With PBEsol, we obtain for hexagonal LiY2C3O9F [P-6m2, no. 187] a static relative permittivity of 15.2.
With GFN1-xTB (tight binding), we obtain for rhombohedral GaAlP2 [R3m, no. 160] (-0.75% (0001) biaxial strain) a cell volume per atom of 21.7 Å³ per atom.
With LDA, we obtain for cubic IrAl2 [Fm-3m, no. 225] a density of states N(E) averaged over approximately E_F ± 0.2 eV of 0.416 states/eV per atom and a mean Fermi velocity ⟨v_F⟩ of 8.510 10⁵ m/s.
With HSE06, we obtain for LaPd2Cd [R-3m] a Debye characteristic temperature from elastic data of 209.3 K.